Sc substituting for Ca in Sr2CaO3 (Fddd) (1 in 4) was studied in HSE06, where its calculated largest energy gap near the Fermi level equals 4.439 eV and its calculated energy separation between the highest filled and lowest empty states equals 0.000 eV. Ti4Mg3CaO12 (Pm, #6) was studied in PBEsol (remark: doubtful: the cell and its end members may not have kept one structure), where its E_mix (ref. CaTiO3 and MgTiO3, both Pnma) equals 14.51 meV per atom. Within PBEsol, SnNi2Sb (Pbcm, #57) is found to have a softest optical mode frequency at q = 0 (negative if unstable) of 73.09 cm-1. the (11-20) PdLiKCl6 surface (P312, #149) (film thickness 6.3 Å) was studied in HSE06, where its electron affinity (EA) equals 4.32 eV. Within PET-OMat-S (machine-learned potential), Pb2Cu (Fm-3m, #225) is found to have a bulk modulus B of 41 GPa. A sheet of Sb2SeTe2 (P-1) (1 layer) was studied in MACE-MPA-0+D3(BJ) (machine-learned potential), where its cleavage energy equals 0.47 J/m^2. Within SG4, the (100) surface of In3AsSb2 (C2/m) (9.1 Å film) is found to have a calculated E_gap of 0.00 eV. Within r2SCAN+D4, a neutral native Cs interstitial (Cs_i) in CuCsSe (Cmcm, #63) (36-atom host supercell) (remark: doubtful) is found to have a net spin magnetization integrated over the cell of 0.250 μ_B and a max. atomic spin moment ms of 0.007 μ_B. Within PBEsol, the (100) Ga3ZnY surface (I4mm, #107) (film thickness 8.3 Å) is found to have a surface energy γ of 0.91 J/m^2. Within PBEsol, a neutral Sc monovacancy (VSc) in ZnScMg2 (F-43m, #216) (32-atom host supercell) is found to have a D(E) averaged from about 0.4 eV below to about 0.4 eV above EF of 0.474 states/eV per atom. Within vdW-DF2, O substituting for N in NiCN2 (Cmcm) (1 in 16) (remark: doubtful: it includes the strain energy of another functional's geometry) is found to have a ΔE_sub of -1.33 eV. Pb replacing In (PbIn) (site 1 of 2) in Al3GaIn2P6 (P3m1, #156) (1/6 substitution) was studied in PBEsol, where its calculated energy separation between the highest filled and lowest empty states equals 0.000 eV. The (11-20) surface of Mg7In2 (P-31m) (11.0 Å film) was studied in PBEsol (remark: doubtful), where its D(E) averaged from about 0.2 eV below to about 0.2 eV above EF equals 0.457 states/eV per atom. A neutral Br vacancy in Rb2NaRhBr6 (P-3m1) (30-atom cell) was studied in r2SCAN+rVV10, where its net spin magnetization integrated over the cell equals 1 μ_B and its max. atomic spin moment ms equals 0.725 μ_B. A neutral Au monovacancy (VAu) in SnAuAg2 (P4/mmm, #123) (32-atom host supercell) was studied in PBEsol, where its D(E) averaged from about 0.4 eV below to about 0.4 eV above EF equals 0.320 states/eV per atom. Al3RhRu2 (P4/mmm, #123) was studied in r²SCAN, where its D(E) averaged from about 0.2 eV below to about 0.2 eV above EF equals 0.603 states/eV per atom. The (010) surface of Ca3Pt4Si2 (C2/m) (4.2 Å film) was studied in r2SCAN+SOC, where its D(E) averaged from about 0.2 eV below to about 0.2 eV above EF equals 0.446 states/eV per atom. Within HISS+SOC, the (11-20) Sn2PbSe2Te surface (P3m1, #156) (film thickness 4.3 Å) is found to have a calculated minimum direct band gap of 1.818 eV. Within HISS, the (111) Mg2Ca6O surface (Fm-3m, #225) (film thickness 11.7 Å) is found to have a D(E) averaged from about 0.2 eV below to about 0.2 eV above EF of 0.543 states/eV per atom. Within HISS+SOC, a sheet of PtPdTe3S (P3m1) (2 layers) (remark: doubtful) is found to have a vacuum work function of 4.50 eV. A neutral Ta monovacancy (VTa) (4-fold site) in T2-Ta5B2Si (32-atom host supercell) was studied in PBEsol, where its D(E) averaged from about 0.4 eV below to about 0.4 eV above EF equals 0.314 states/eV per atom. Within r²SCAN, SnCdKRb (Amm2, #38) is found to have a formation energy from the elements of -0.28 eV/atom. Within r²SCAN, the (110) IrRu surface (I4_1/amd, #141) (film thickness 5.4 Å) is found to have a vacuum work function of 4.84 eV. Hg replacing Cd (HgCd) (next to 4 Se) in Cd2Mg2Se3Te (Cm, #8) (1/8 substitution) was studied in r²SCAN, where its a equals 14.47 Å, its cell parameter along the b axis equals 4.368 Å, its c-axis lattice parameter equals 7.513 Å, its average distance from the dopant site to its 4 nearest neighbors equals 2.703 Å and its relative change in mean atomic volume equals 0.160 %. Within PET-OMat-S (machine-learned potential), the (11-20) Al2ScYN4 surface (R3m, #160) (film thickness 4.7 Å) is found to have a surface energy γ of 2.01 J/m^2. Within HSE06, the (10-11) Sn4PdIr2 surface (R-3m, #166) (film thickness 7.2 Å) (remark: doubtful: it includes the strain energy of another functional's geometry) is found to have a surface energy γ of 0.94 J/m^2. Within DD-RSH-CAM, N replacing O (NO) in LiH2OCl (Pmma, #51) (1/8 substitution) is found to have a calculated energy separation between the highest filled and lowest empty states of 6.714 eV, a net spin magnetization integrated over the cell of 1 μ_B and a max. atomic spin moment ms of 0.314 μ_B. W substituting for Sr (12-fold site) in Ruddlesden–Popper Sr3Ti2O7 (I4/mmm) (1 in 12) was studied in HSE06 (remark: doubtful: the moment doesn't fit the electron count, so bands are partly filled on this k-mesh), where its calculated largest energy gap near the Fermi level equals 2.206 eV, its calculated energy separation between the highest filled and lowest empty states equals 0.000 eV, its net spin magnetization integrated over the cell equals 3 μ_B and its max. atomic spin moment ms equals 1.650 μ_B. In the lab, undoped Sr3Ti2O7 (layered perovskite, I4/mmm) shows a band gap of 3.2 eV. the (110) ZnAg2Ca3 surface (P4/mmm, #123) (film thickness 10.2 Å) was studied in r2SCAN+SOC, where its D(E) averaged from about 0.2 eV below to about 0.2 eV above EF equals 0.783 states/eV per atom. Within r2SCAN+D3(BJ), MoWSe2Te2 (C2/m, #12) (remark: doubtful) is found to have an average electron effective mass of 0.58 m₀. Within PBEsol, Y4N2Br3Cl3 (Cm, #8) is found to have an average electron effective mass of 1.36 m₀. the (100) MoW4Nb surface (Cmm2, #35) (film thickness 9.5 Å) was studied in HSE06, where its vacuum work function equals 3.97 eV.